{"formula": "CeAg2Ga2", "sg": "I4/mmm", "xc": "PET-OMat-S (machine-learned potential)", "compression modulus [GPa]": 60}
{"formula": "GaInN₂", "sg": "P3m1", "case": "at 0.5 GPa", "xc": "vdW-DF2", "cell volume per atom [Å3/atom]": 15}
{"formula": "Pt₆ZnSi", "sg": "P4/mmm", "xc": "MACE-MPA-0 (machine-learned potential)", "lowest optical phonon frequency at Γ (imaginary shown as negative) [cm^-1]": -68.46}
{"formula": "FeB-type titanium monosilicide", "case": "+1% axial strain in the [001] direction", "xc": "LDA (VWN)", "density of electronic states g(E) within roughly 0.2 eV on either side of the Fermi level [states/eV per atom]": 0.328}
{"formula": "Ru₂Ni", "sg": "P4/nmm", "case": "biaxially strained by -2% in the (100) plane", "xc": "DFT-PBEsol", "cell volume per atom [Å3/atom]": 12}
{"formula": "GeHfO4", "sg": "Cmmm", "xc": "DFT-PBEsol", "formation enthalpy [eV per atom]": -2.6}
{"formula": "LuTiFe₁₁C", "sg": "Imm2", "xc": "DFT-PBE", "a [angstrom]": 4.766, "lattice constant b [angstrom]": 8.525, "unit cell dimension c [angstrom]": 8.470}
{"formula": "BaSrHfNbO₆", "sg": "Pmmm", "xc": "vdW-DF2", "density of electronic states g(E) within roughly 0.2 eV on either side of the Fermi level [states/eV per atom]": 0.315}
{"formula": "Ag₂VO₃F", "sg": "C2/c", "xc": "PBE+U", "a [angstrom]": 10.23, "lattice constant b [angstrom]": 5.643, "unit cell dimension c [angstrom]": 15.40, "β (conventional cell) [°]": 101.7}
{"formula": "BaAgFeAs₂", "sg": "F222", "xc": "DFT (r2SCAN)", "calculated E_gap [eV]": 0.0}
{"formula": "Th2In", "sg": "I4/mcm", "xc": "PET-OMat-S (machine-learned potential)", "lowest optical phonon frequency at Γ (imaginary shown as negative) [cm^-1]": 52.41}
{"formula": "8H-zinc sulfide", "sg": "P6₃mc", "case": "-1% axial strain in the [0001] direction", "xc": "DFT (r2SCAN)", "energy difference ΔE with respect to the unstrained lattice [meV atom⁻¹]": 0.868, "uniaxial stress σ (positive in tension) [GPa]": -1.336}
{"formula": "SnGe3Si8", "sg": "P3m1", "case": "+1.2% biaxial strain in the (0001) plane", "xc": "DFT-PBEsol", "a [angstrom]": 3.977, "unit cell dimension c [angstrom]": 19.45, "density [g/cm^3]": 3.499, "nearest-neighbor distance averaged over all atoms [angstrom]": 2.407, "minimum distance from Si to its nearest neighbors [angstrom]": 2.357, "longest Si bond length in the first coordination shell [angstrom]": 2.594}
{"formula": "Sb3B5As8", "sg": "Pm", "case": "on the lattice of Al3B5As8", "xc": "DFT-PBE", "remark": "doubtful", "density of electronic states g(E) within roughly 0.4 eV on either side of the Fermi level [states/eV per atom]": 0.278}
{"formula": "WTe₂ (tungsten ditelluride)", "case": "atomically thin sheet, in-plane strain: +1.5%, biaxial", "xc": "DFT-PBE", "directionally averaged hole effective mass (harmonic mean) [m₀]": 0.387, "energy difference ΔE with respect to the unstrained lattice [meV atom⁻¹]": 4.277, "mean in-plane stress (σ_xx + σ_yy)/2 (negative in compression) [N/m]": 1.478}
{"formula": "Ta₄PtAl₁₁", "sg": "C222", "xc": "MACE-MPA-0 (machine-learned potential)", "cell volume per atom [Å3/atom]": 15}
{"formula": "Pb₆Cd₂S₃Se₅", "sg": "Pm", "xc": "PET-OMAD-S (machine-learned potential)", "shear modulus (VRH average) [GPa]": 21.02, "Hill Young's modulus E_H [GPa]": 55.91, "Poisson's ratio from the Hill-averaged bulk and shear moduli": 0.330, "v_L (polycrystal) [km s⁻¹]": 3.241, "v_t (polycrystal) [km s⁻¹]": 1.632, "Debye temperature Θ_D from the average sound velocity [K]": 184.5}
{"formula": "Fe₂PtNi₉", "sg": "P4/mmm", "case": "biaxially strained by +1% in the (001) plane", "xc": "DFT-PBEsol", "net magnetic moment μ [Bohr magnetons per atom]": 0.9}
{"formula": "high quartz (silica)", "case": "strained +1.5% in shear between [11-20] and [1-100]", "xc": "Tersoff (force field)", "energy difference ΔE with respect to the unstrained lattice [meV atom⁻¹]": 0.365, "shear stress component [GPa]": 0.546}
{"formula": "HfVS4", "sg": "P-3m1", "xc": "PW91", "density of electronic states g(E) within roughly 0.4 eV on either side of the Fermi level [states/eV per atom]": 0.399, "near-E_F spin polarization [%]": 69.56, "maximum site-projected spin moment [Bohr magnetons]": 1.067}
{"formula": "LuYSn₆", "sg": "P4/mmm", "xc": "DFT-PBE", "density of electronic states g(E) within roughly 0.2 eV on either side of the Fermi level [states/eV per atom]": 0.513}
{"formula": "InGaAsSb", "sg": "Pmm2", "xc": "DFT (r2SCAN)", "cell volume per atom [Å3/atom]": 29}
{"formula": "Mg3Cu2O5", "sg": "I4/mmm", "xc": "SevenNet-l3i5 (machine-learned potential)", "cell volume per atom [Å3/atom]": 10}
{"formula": "HfTiN2", "sg": "P-6m2", "xc": "rSCAN", "remark": "doubtful", "mean carrier speed at the Fermi energy [10⁵ m/s]": 4.222}
{"formula": "LiPrTl₂", "sg": "R-3m", "case": "biaxially strained by -1.2% in the (10-10) plane", "xc": "DFT-PBE", "unit cell dimension c [angstrom]": 12.82, "density [g/cm^3]": 8.871, "nearest-neighbor distance averaged over all atoms [angstrom]": 3.196, "minimum distance from Li to its nearest neighbors [angstrom]": 3.186, "longest Li bond length in the first coordination shell [angstrom]": 3.301, "strain perpendicular to the (10-10) plane [%]": 0.731}
{"formula": "Ge9Si", "sg": "R3m", "xc": "DFT-PBE", "formation enthalpy [eV per atom]": 0.0}
{"formula": "MgGe2TiO5", "sg": "P3m1", "xc": "r2SCAN+rVV10", "calculated E_gap [eV]": 0.5}
{"formula": "GaAlNP", "sg": "Cm", "case": "-3% biaxial strain parallel to (010), zero out-of-plane strain", "xc": "HSE06@PBE", "calculated minimum direct band gap [eV]": 1.220}
{"formula": "MgZnTe2", "sg": "P3m1", "xc": "PBE+D3(BJ)", "calculated E_gap [eV]": 1.2}
{"formula": "Sb₄S₃SeTe₂", "case": "atomically thin sheet, uniaxial strain of +4% parallel to the shortest primitive vector", "xc": "hybrid DFT (HSE06)", "remark": "doubtful", "ionization energy [eV]": 5.6}
{"formula": "Mg₃ZnS₄", "sg": "Pm-3m", "case": "lattice fixed to that of Mg₃ZnSe₄", "xc": "DFT-PBE", "remark": "doubtful", "density of electronic states g(E) within roughly 0.2 eV on either side of the Fermi level [states/eV per atom]": 0.021}
{"formula": "CuBiH₄", "sg": "Cmmm", "case": "at 3 GPa", "xc": "PBE+D3(BJ)", "remark": "doubtful", "lattice constant b [angstrom]": 6.540, "unit cell dimension c [angstrom]": 3.128, "nearest-neighbor distance averaged over all atoms [angstrom]": 1.764, "minimum distance from H to its nearest neighbors [angstrom]": 1.615, "ΔV/V_0 [%]": -5.904}